{"compound": "CsMoO₃", "space_group": "P2₁/m", "method": "BLYP", "average volume per atom [Å3/atom]": 26}
{"compound": "Ca₂Ag", "space_group": "I4/mmm", "system": "(100) face, 5.5 Å film", "method": "HISS", "remark": "doubtful", "near-Fermi-level density of states (DOS, window half-width ≈ 0.2 eV) [states/eV per atom]": 0.696}